Simulation summary

rutile TiO2 (P42/mnm), Ni on Ti's site, charge +1, spin 1/2, about C1 symmetry, nucleus: Ti with 6 O at 1.80 to 2.19 Å, 2.19 Å from the atom with the most spin by DFT-HSE06 (remark: hardly checked against measurements for such a metal; this charge is never the stable one; the ground state is unsure) → ⁴⁷Ti principal hyperfine coupling constant (smallest in magnitude) 2.22 MHz, ⁴⁷Ti principal hyperfine coupling constant (intermediate in magnitude) 2.50 MHz, largest-magnitude principal value of the ⁴⁷Ti hyperfine tensor 2.80 MHz, a_iso^core(⁴⁷Ti) -0.66 MHz